With MACE-MPA-0 (machine-learned potential), we obtain for LiZrPt₂ intermetallic (P4/mmm) a formation energy per atom of -0.92 eV atom⁻¹.